First-principles data

We ran CCSD(T)//ωB97X-D3(BJ) on the dissociative attachment process e + CH3CF3 → H⁻ + CF3CH2 in the gas phase (parent molecule: 1,1,1-trifluoroethane) (remark: not checked against measurements) and found that its E_th (thermochemical, 0 K) is 3.78 eV.
When Al in place of Zr at the 180° domain wall on (010) in polar orthorhombic (Pca21) ZrO2 (with the tetragonal pattern kept and the polar layers in register, charge -1, defect at (0, 0, 0) of the non-polar parent's cell, one defect per 54 Å² of wall, wall moving with oxygen staying in its cation tetrahedron) is calculated with HSE06 on r²SCAN+rVV10 geometries (remark: not checked against measurements; the wall slides freely from some places; uncorrected for its images' field, which can attract the wall), the energy barrier for the domain wall to step through the defect in the easier direction is 0.123 eV, the activation energy of the single wall step that crosses the defect, taken in the harder direction is 0.259 eV, the largest overall uphill energy for the domain wall to get past the defect, easier of the two directions is 0.461 eV and the overall barrier to wall passage through the defect, higher-barrier direction is 0.462 eV.